According to r2SCAN+rVV10, KInTe2 (I4/mcm) has an electron band mass of 0.30 m_0.

At the r2SCAN, without spin-orbit coupling, over all directions level, cubic RuSb12O20 (I23) shows an electron band mass of 5.25 m_0.

According to r2SCAN+rVV10, without spin-orbit coupling, over all directions, orthorhombic Sr2OI2 (Ibam) has an electron band mass of 0.50 m_0.

According to r2SCAN+rVV10, without spin-orbit coupling, over all directions, tetragonal ZnLi2SiTe4 (I-4) has an electron band mass of 0.77 m_0.

At the HSE06 with spin-orbit coupling where it matters, over all directions level, tetragonal NbHoSr2O6 (I4/m) (remark: without spin-orbit coupling) shows an electron band mass of 0.89 m_0.

At the r2SCAN, without spin-orbit coupling, over all directions level, tetragonal barium tritelluride (P-42_1m) shows an electron band mass of 0.55 m_0.

At the HSE06 with spin-orbit coupling where it matters, over all directions level, FeSi-type RuSi (P213) shows an electron band mass of 1.65 m_0.

At the HSE06 with spin-orbit coupling where it matters level, Tl2SnP2S6 (P-3m1) shows an electron band mass of 0.30 m_0.